First-principles data

At the transition-state theory on rev-vdW-DF2//r2SCAN+rVV10 level, the reaction PH3(g) → PH2* + H* (dissociative adsorption) at the two atoms of one dimer (bare Si and bare Si) on otherwise Br-covered Si(001)-2×1 (2.36 nm² cell) (remark: r2SCAN+rVV10 missed its lab check on barriers) shows a base-10 logarithm of the per-site rate (s⁻¹, per free site) of barrier crossing from the gas at 1 Torr and 1000 °C of 4.7, a log10[k(400 °C)/s⁻¹], starting from the adsorbed state of 8.4, a log10[k(600 °C)/s⁻¹], starting from the adsorbed state of 9.4, a log10[k(800 °C)/s⁻¹], starting from the adsorbed state of 10.0 and a log10[k(1000 °C)/s⁻¹], starting from the adsorbed state of 10.4. At the transition-state theory on ωB97M-V//r2SCAN+rVV10 level, the reaction O-Sn(NMe2)3* + NH3 → O-Sn(NH2)(NMe2)2* + HNMe2 (co-reactant's ligand exchange; following O-H* + Sn(NMe2)4 → O-Sn(NMe2)3* + HNMe2; the grafted Sn is bonded to one O of the surface) on hydroxylated α-cristobalite SiO<sub>2</sub>(101) with 4.9 single silanols per nm² (1.63 nm² cell) (remark: r2SCAN+rVV10 missed its lab check on barriers; the products lie above the transition state) shows a base-10 logarithm of the per-site rate (s⁻¹, per free site) of barrier crossing from the gas at 1 Torr and 100 °C of 3.1, a base-10 logarithm of the per-site rate (s⁻¹, per free site) of barrier crossing from the gas at 1 Torr and 200 °C of 2.6, a base-10 logarithm of the per-site rate (s⁻¹, per free site) of barrier crossing from the gas at 1 Torr and 300 °C of 2.4, a base-10 logarithm of the per-site rate (s⁻¹, per free site) of barrier crossing from the gas at 1 Torr and 400 °C of 2.2, a log10[k(100 °C)/s⁻¹], starting from the adsorbed state of 5.6 and a log10[k(200 °C)/s⁻¹], starting from the adsorbed state of 6.8. At the transition-state theory on r2SCAN+rVV10 level, the reaction SiCl2(g) + Cl* → SiCl3* (insertion in a surface bond) at a surface Ge atom on (111) face of germanium capped with chlorine atoms (1.25 nm² cell) (remark: not checked against measurements) shows a base-10 logarithm of the per-site rate (s⁻¹, per free site) of barrier crossing from the gas at 1 Torr and 300 °C of -1.3, a base-10 logarithm of the per-site rate (s⁻¹, per free site) of barrier crossing from the gas at 1 Torr and 400 °C of -1.0, a base-10 logarithm of the per-site rate (s⁻¹, per free site) of barrier crossing from the gas at 1 Torr and 500 °C of -0.7, a log10[k(300 °C)/s⁻¹], starting from the adsorbed state of 7.3, a log10[k(400 °C)/s⁻¹], starting from the adsorbed state of 7.9 and a log10[k(500 °C)/s⁻¹], starting from the adsorbed state of 8.3. At the transition-state theory on rev-vdW-DF2//r2SCAN+rVV10 level, the reaction C2H2(g) → C2H2* (addition to dangling bonds; one C atom bonds to each site) at the two atoms of one dimer (bare Ge and bare Ge) on hydrogen-passivated (2×1) reconstruction of the silicon (001) surface, outside the reaction site (2.36 nm² cell) (remark: r2SCAN+rVV10 missed its lab check on barriers) shows a base-10 logarithm of the per-site rate (s⁻¹, per free site) of barrier crossing from the gas at 1 Torr and 400 °C of 4.1, a base-10 logarithm of the per-site rate (s⁻¹, per free site) of barrier crossing from the gas at 1 Torr and 600 °C of 3.9, a base-10 logarithm of the per-site rate (s⁻¹, per free site) of barrier crossing from the gas at 1 Torr and 800 °C of 3.7, a base-10 logarithm of the per-site rate (s⁻¹, per free site) of barrier crossing from the gas at 1 Torr and 1000 °C of 3.7, a log10[k(400 °C)/s⁻¹], starting from the adsorbed state of 10.3 and a log10[k(600 °C)/s⁻¹], starting from the adsorbed state of 10.7.